Computed values

PBE0-D3(BJ)/SMD//B3LYP-D4 predicts that the aqueous cleavage of the Si-O bond of Si(OH)-O at a bridgehead of the cage Si(OSiH2O)3SiH (a cluster model of SiO2) by water (3 further explicit waters, in pure water, associative path) (remark: this method missed its lab check) has a Gibbs energy of the reactant complex relative to the separated reactants (25 °C) of 13.8 kJ/mol, a Gibbs energy of the first transition state relative to the separated reactants (Si-O forms, 25 °C) of 55.7 kJ/mol, a Gibbs energy of the intermediate relative to the separated reactants (adduct, 25 °C) of 50.2 kJ/mol, a Gibbs energy of the second transition state relative to the separated reactants (Si-O breaks and 3 H transfers, 25 °C) of 89.3 kJ/mol and a Gibbs energy of the product complex relative to the separated reactants (25 °C) of 10.7 kJ/mol.